Crystal; Symmetry; Case; Functional; Result
KGdTa2O7; P4/mmm; -; r2SCAN meta-GGA; mn* parallel to the (001) plane 0.37 m_0
CaScCo4; F-43m; -; r2SCAN meta-GGA; "bare conduction-electron plasma energy Ep 3.89 eV; lowest plasmon frequency 8.90 eV; plasmonic figure of merit −ε′/ε″ at 633 nm 0.33; solar-weighted absorptance of an optically thick sample 37 %; T_vis of a 10 nm film 22 %; mean interband ε″ (800–2500 nm) 44"
Ni3Sn-type Mg3Cd; -; -; r2SCAN meta-GGA; "plasma energy 5.99 eV; √⟨v_F²⟩ 9.97 ×10⁵ m/s; ρ0 × λ 14.4 ×10⁻¹⁶ Ω m²; minimum unscreened plasma frequency 5.74 eV; highest plasma frequency ωp in any direction 6.12 eV; product of resistivity and electron mean free path along the most favourable axis 14.1 ×10⁻¹⁶ Ω m²"
MgSnSi4O10; P4/ncc; 119Sn Mössbauer parameters; r2SCAN meta-GGA; "tin isomer shift referenced to SnO2 or CaSnO3 3.67 mm/s; tin quadrupole splitting Δ -0.38 mm/s; electric field gradient Vzz at Sn 4.61 ×10²¹ V/m²; EFG asymmetry parameter η at the Sn site 0.00"
Cs6AuI2Br3; C2/m; -; r²SCAN+rVV10; effective mass of electrons 0.81 m_0
Y4SbAsTe2; P2/m; -; r²SCAN+rVV10; "absorption cross section per unit volume of a small sphere in water from 400 to 700 nm 11 μm²/μm³; absorption cross section per unit volume of a small sphere in water from 700 to 1350 nm 17 μm²/μm³"
CaAg2Bi2; Cmcm; -; r²SCAN+rVV10; "plasma energy 4.84 eV; √⟨v_F²⟩ 6.97 ×10⁵ m/s; ρ0 × λ 16.3 ×10⁻¹⁶ Ω m²; minimum unscreened plasma frequency 3.57 eV; highest plasma frequency ωp in any direction 5.64 eV; product of resistivity and electron mean free path along the most favourable axis 12.6 ×10⁻¹⁶ Ω m²"
LaAgGa; P-6m2; -; r2SCAN meta-GGA; "hyperbolic spectral bandwidth Δ(ħω) 0.00 eV; mean interband ε″ (800–2500 nm) 33"